Calculated properties

| Formula | Symmetry | System | Method | Computed band gap [eV] |
|---|---|---|---|---|
| K2LiSb | Cmcm | - | HSE06 | 1.36 |
| GaB2P3 | Imm2 | - | HISS | 1.51 |
| AgBi2Se3Cl | P2_1/m | (010) surface plane, 10.2 Å thick film | LDA | 0.96 |
| NiCuSb2 | P-3m1 | - | r2SCAN | 0.00 |